compound, space group, system, method, remark, result
orthorhombic Bi1 Mg1 Sb1 Sr2, Cmc2₁, at 600 K, r²SCAN+rVV10, -, frequency below which phonons contribute 50% of κ_L 31 cm⁻¹; frequency below which phonons contribute 90% of κ_L 79 cm⁻¹
triclinic Fe1 Mg2 O6 Te1, P1, -, r²SCAN+U and HSE06, -, maximum longitudinal piezoelectric stress coefficient 0.47 C m⁻²; effective d_33 along the optimum direction 3.2 pC/N; maximum shear piezoelectric response d_shear 5.4 pC/N; magnitude of d_h 0.6 pC/N; max. longitudinal piezo voltage constant g 35.1 mV m/N; maximum k_t² 0.9 %
orthorhombic Bi2 Nb1 Rh2 Y1, Pmn2₁, -, r²SCAN, -, maximum longitudinal piezoelectric stress coefficient 0.65 C m⁻²; effective d_33 along the optimum direction 5.7 pC/N; maximum shear piezoelectric response d_shear 9.8 pC/N; magnitude of d_h 1.6 pC/N; max. longitudinal piezo voltage constant g 24.5 mV m/N; maximum k_t² 1.0 %
triclinic MnC₁₂N₄H₈Se₂Cl₂, P-1, -, r²SCAN+rVV10, -, average vibrational frequency of the manganese atoms 148 cm⁻¹; average vibrational frequency of the carbon atoms 860 cm⁻¹; average vibrational frequency of the nitrogen atoms 636 cm⁻¹; average vibrational frequency of the hydrogen atoms 1653 cm⁻¹; average vibrational frequency of the selenium atoms 185 cm⁻¹; average vibrational frequency of the chlorine atoms 158 cm⁻¹
CuMn2(PO4)2, P-1, -, r²SCAN+U, -, average vibrational frequency of the copper atoms 208 cm⁻¹; average vibrational frequency of the manganese atoms 189 cm⁻¹; average vibrational frequency of the phosphorus atoms 633 cm⁻¹; average vibrational frequency of the oxygen atoms 510 cm⁻¹
tetragonal La6 O2 Sn3, I4/mmm, -, PBEsol+SOC, -, "TCR at 300 K 0.36 % per K; electrical resistivity at 77 K 14 μΩ cm; ρ_wire (8 nm, 300 K, best of three axes) 79 μΩ cm; current-weighted MFP at 300 K 5.3 nm; τ_Drude (300 K) 14 fs; κ_e (Wiedemann–Franz, 300 K) 9.4 W/(m K)"
tetragonal Hg1 K2 Se4 Sn1, I-42m, -, r²SCAN+rVV10, -, average vibrational frequency of the potassium atoms 110 cm⁻¹; average vibrational frequency of the mercury atoms 58 cm⁻¹; average vibrational frequency of the tin atoms 144 cm⁻¹; average vibrational frequency of the selenium atoms 127 cm⁻¹
rhombohedral Ga2 Hg1 Se2, R-3m, -, r²SCAN+rVV10, without LO-TO splitting, highest-frequency Γ mode without LO–TO splitting 311 cm⁻¹
orthorhombic Pd1 Se2 Tl2, Pbam, -, r²SCAN+SOC, "The undoped crystal's own electrons and holes change the coefficient by 10 μV/K or more up to 10²⁰ per cm³ at 300 K, up to 10²⁰ at 600 K and up to 10²¹ at 900 K, and the second set's often at heavier doping and lower temperature too. Those values, of which some even have their sign reversed, hang on the overlap, and on giving electrons and holes the same relaxation time. r2SCAN can close a real gap. HSE06 gives these bands a gap of 0.11 eV", intrinsic Seebeck coefficient along the c axis at 300 K -79 μV/K; intrinsic Seebeck coefficient along the c axis at 600 K -106 μV/K; intrinsic Seebeck coefficient along the c axis at 900 K -94 μV/K
Mg15ZnO16, P4/mmm, at 300 K, r²SCAN, -, lattice thermal conductivity 26 W/(m K); isotopically pure lattice thermal conductivity 27 W/(m K); lattice thermal conductivity at a grain size of 100 nm 14 W/(m K); phononic thermal diffusivity 7.8 mm²/s; heat capacity at constant volume (C_v) 3.30 MJ/(m³ K); anharmonic phonon line width in % of frequency (heat-capacity-weighted average) 0.89
monoclinic Cu1 Sb1 Sr1 Te3, P2₁/m, -, HSE06+SOC, -, largest principal value of the undoped σ/τ tensor at 600 K 0.0043 ×10¹⁸ per Ω m s; largest principal value of the undoped σ/τ tensor at 900 K 0.11 ×10¹⁸ per Ω m s; undoped conductivity-to-relaxation-time ratio in the second most conductive principal direction at 600 K 0.00093 ×10¹⁸ per Ω m s; undoped conductivity-to-relaxation-time ratio in the second most conductive principal direction at 900 K 0.024 ×10¹⁸ per Ω m s; lowest principal conductivity over scattering time at 600 K without doping 0.00017 ×10¹⁸ per Ω m s; lowest principal conductivity over scattering time at 900 K without doping 0.0049 ×10¹⁸ per Ω m s
tetragonal Ba1 Se4 Ti1 Zn1, P4/nbm, holes, r²SCAN+SOC, -, Seebeck coefficient S at T = 600 K and doping concentration 1e+18 cm⁻³ 645 μV/K; Seebeck coefficient S at T = 600 K and doping concentration 1e+19 cm⁻³ 448 μV/K; Seebeck coefficient S at T = 600 K and doping concentration 1e+20 cm⁻³ 254 μV/K; Seebeck coefficient S at T = 600 K and doping concentration 1e+21 cm⁻³ 91 μV/K